According to r²SCAN+D3(BJ), orthorhombic Hg4ZnSe2Te3(100) surface (space group #44) (8.9-Å-thick slab) has an E_vac − E_CBM of 4.44 eV.
At the SG4 level, hexagonal Ba2AuCuAs2 (space group #187) shows a theoretical band gap of 0.00 eV.